Computed values

Formula; System; Functional; Remark; r(Si–O) (newly formed bond, product) [Å]; r(O–H) (newly formed bond, product) [Å]
non-crystalline SiO2 with free OH at an areal density of 1.4 nm⁻²; "etch step (*O)2Si(OH)2 + H2O(g) + H2O(g) → (*O)Si(OH)3 + *OH + H2O(g) (H2O breaking the Si-O back bond, with a second H2O as the proton's relay; once the site has reacted with 1 H2O), Si center with Si-O distances of 1.61, 1.62, 1.63 and 1.63 Å before reaction, 1.63 Å bond cleaved, 1.45 nm² simulation cell"; r2SCAN+rVV10; "one patch of a glass that a learned potential made; one site of one small amorphous model; the surface is metastable, as it has a lower form"; 1.63; 0.97